Calculations on C10H12O8 (P-1) (under 4 GPa) with HSE06+D3 yield a calculated bandgap of 4.51 eV.
Calculations on CI3F3Si (C2/m) with DD-RSH-CAM yield a calculated bandgap of 5.96 eV.
Calculations on AlIr2Nb (Fm-3m) with SCAN yield a calculated bandgap of 0.00 eV.
Calculations on Ru8Si (I4/mmm) with PBEsol+DMFT yield a calculated bandgap of 0.00 eV.